## ZrRuGa (P6̄2m), Mössbauer signal from 99Ru nuclei
DFT (r2SCAN) results
average isomer shift relative to Ru metal: -0.12 mm/s

## Y6Ru5Zn (Cmmm), 99Ru Mössbauer spectrum
DFT (r2SCAN) results
average isomer shift relative to Ru metal: -0.15 mm/s

## Nb₂VRu₃ (Pmma), Mössbauer signal from 99Ru nuclei
DFT (r2SCAN) results
average isomer shift relative to Ru metal: 0.05 mm/s

## Ru5Al6 (Immm), 99Ru Mössbauer spectrum
DFT (r2SCAN) results
average isomer shift relative to Ru metal: -0.39 mm/s

## MoRu₂ (P6₃/mmc), Mössbauer signal from 99Ru nuclei
DFT (r2SCAN) results
average isomer shift relative to Ru metal: 0.19 mm/s

## Dy2Ru3Ga9 (Cmcm), 99Ru Mössbauer spectrum
DFT (r2SCAN) results
average isomer shift relative to Ru metal: -0.44 mm/s

## TiV2Ru3 (P4/mmm), 99Ru Mössbauer spectrum
DFT (r2SCAN) results
average isomer shift relative to Ru metal: 0.06 mm/s

## Nb₅NiRu₆ (Immm), Mössbauer signal from 99Ru nuclei
DFT (r2SCAN) results
average isomer shift relative to Ru metal: -0.02 mm/s

## orthorhombic Ru₂Ge₃, Mössbauer signal from 99Ru nuclei
DFT (r2SCAN) results
average isomer shift relative to Ru metal: -0.54 mm/s

## CrRu₅Si₄ (P4/mmm), Mössbauer signal from 99Ru nuclei
DFT (r2SCAN) results
average isomer shift relative to Ru metal: -0.37 mm/s

## WRu₂Ir (Ama2), Mössbauer signal from 99Ru nuclei
DFT (r2SCAN) results
average isomer shift relative to Ru metal: -0.02 mm/s

## Sc₃FeRu₄ (P4/mmm), Mössbauer signal from 99Ru nuclei
DFT (r2SCAN) results
average isomer shift relative to Ru metal: -0.13 mm/s

## ordered Sr₀.₅Ca₁.₅RuO₄ (Iba2), Mössbauer signal from 99Ru nuclei
DFT (r2SCAN) results
average isomer shift relative to Ru metal: -0.25 mm/s

## Ru₃Rh (P6̄m2), Mössbauer signal from 99Ru nuclei
DFT (r2SCAN) results
average isomer shift relative to Ru metal: 0.02 mm/s

## Sc₆Ru₇Al₁₆ (Fm3̄m), Mössbauer signal from 99Ru nuclei
DFT (r2SCAN) results
average isomer shift relative to Ru metal: -0.16 mm/s

## Ba2Ru3B5 (C2), 99Ru Mössbauer spectrum
DFT (r2SCAN) results
average isomer shift relative to Ru metal: -0.09 mm/s